LAK on r²SCAN geometries gives an O atom (neighbours Ga at 1.85 Å (which has 4 O), In at 2.03 Å (4 O), In at 2.13 Å (5 O); 5.2 Å from the defect) at an O vacancy holding one H (charge 0; as H on metal; the missing O was bonded to 1 In and 2 Ga; nearest metals Ga at 1.9 Å, In at 2.1 Å, Ga at 2.6 Å, Zn at 2.7 Å and In at 3.3 Å) in amorphous InGaZnO_x (In/Ga/Zn molar ratio 1/2/1) (remark: a learned potential made the glass; this form is never the stable one in HSE06) an atomic s spin population ρs in the PAW sphere of 0.003 electrons and a p component of the local spin magnetization in the PAW sphere of 0.043 electrons.
r²SCAN+rVV10 gives SiH2Cl2 adsorbate on θ-TaN(0001) with 100% NH occupancy of the next N layer sites (adsorbed as the whole molecule, 1.12 per square nanometre) (remark: an idealized termination) a net charge of the adsorbed species by Bader partitioning of -0.01 e and an adsorbate-induced work-function shift, Δφ of -0.05 eV.